With PBEsol at r2SCAN's lattice, we obtain for a boron–carbon defect pair (B_{Si}–C_{i}) in elemental silicon-I (charge +1, C3v symmetry, local vibrational mode: the highest of 2, mainly a stretch of C-B) (remark: the structure may be metastable in r2SCAN) a harmonic vibrational frequency (64-site supercell, single k-point) of 1365 cm-1.
Calculations on a gain peak (mostly the N-H stretch of NH2 bonded to Hf and Si) in the infrared difference spectrum (after less before, reacting groups only, field normal to the surface, 20 cm-1 line width) of the step N-H* + HfCl4 → N-HfCl3* + HCl on SiO2(101) (α-cristobalite, 4.9 NH2/nm²) (cell area 1.6 nm²) with r2SCAN+rVV10 (remark: such values missed their lab check in r2SCAN+rVV10; one of several forms of this termination; the product may have lower forms) yield a harmonic vibrational wavenumber ν̃ of 3520 cm-1.
Calculations on the band of the antisymmetric C-H stretch of CH3 bonded to N (2 modes per cell) at the reacting site after the step Ge-H* + SiMe3(NMe2) → Ge-NMe2* + SiHMe3 on hydrogen-terminated germanium (100)-(2×1) with one hydrogen atom at each end of every dimer (cell area 1.3 nm²) with PBEsol (remark: the product may have lower forms) yield a harmonic freq. (intensity-weighted avg.) of 2994 cm-1.
With r2SCAN+rVV10, we obtain for the band of the O-H stretch of hydrogen-bonded OH bonded to two Hf (one mode per cell) at the reacting site before the step O-H* + O-HfCl3* → (O)2HfCl2* + HCl (earlier: HfCl4 binds at O-H and loses Cl as HCl) on hydroxylated monoclinic HfO2(-111) with terminal and bridging OH densities of 2.3 and 2.3 nm⁻² respectively (cell area 1.3 nm²) (remark: such values missed their lab check in r2SCAN+rVV10) a harmonic vibrational wavenumber ν̃ of 3056 cm-1 and a harmonic wavenumber after deuteration (H → D) of 2229 cm-1.
Calculations on a phosphorus–oxygen defect pair (P_{Si}–O_{i}) in beta-trisilicon tetranitride (charge -1, Cs symmetry, local vibrational mode: the 2nd highest of 2 found about its light atoms, mostly of atoms other than the defect's P and O, in a phonon gap) with RPBE at r2SCAN's lattice (remark: its lab check passed, but had no case like this) yield an ω_harm of 797 cm-1.
Calculations on the band of the O-H stretch of hydrogen-bonded OH bonded to two Al (one mode per cell) at the reacting site before the step O-H* + O-HfCl3* → (O)2HfCl2* + HCl (earlier: HfCl4 binds at O-H and loses Cl as HCl) on hydroxylated α-Al2O3(0001) with a bridging OH density of 15.3 nm⁻² (cell area 1.4 nm²) with PBEsol (remark: such values missed their lab check in r2SCAN+rVV10) yield a harmonic vibrational wavenumber ν̃ of 3418 cm-1.
Calculations on a phosphorus–carbon defect pair (P_{C}–C_{i}) in 4H-carborundum (4H polytype, charge -1, C1 symmetry, local vibrational mode: the highest of 2, an asymmetric C-C-Si stretch) with r²SCAN yield an ω_harm of 1348 cm-1, a harmonic wavenumber ν̃ with the defect's carbon-12 atom replaced by carbon-13 of 1314 cm-1 and a harmonic LVM frequency ω with ¹³C instead of ¹²C at one neighbour 1.47 Å from the defect C atom of 1335 cm-1.